Calculated properties

1. baddeleyite (zirconia), Ge–Nb defect pair (Ge_{Zr}–Nb_{Zr}), charge -2, spin 1/2, about C1 symmetry, nucleus: Nb with 7 O at 2.00 to 2.28 Å, part of the defect and with the most spin: r²SCAN on HSE06 geometries (remark: not checked against measurements) ⁹³Nb quadrupolar coupling constant (C_Q) -101 MHz
2. monoclinic HfO2 [P21/c], Nb on Hf's site next to Sc on Hf's site, charge +1, spin 1/2, about C1 symmetry, nucleus: Nb with 7 O at 1.88 to 2.28 Å, part of the defect, 4.27 Å from the atom with the most spin: DD-PBE0 on HSE06 geometries (remark: not checked against measurements) ⁹³Nb quadrupolar coupling constant (C_Q) -55.7 MHz
3. GaN (gallium nitride), Nb dopant on a Ga site (Nb_{Ga}), charge +1, spin 1/2, about C1 symmetry, nucleus: Nb with 4 N at 1.98 to 2.05 Å, part of the defect and with the most spin: HSE06 (remark: not checked against measurements) ⁹³Nb quadrupolar coupling constant (C_Q) -67.4 MHz, η 0.35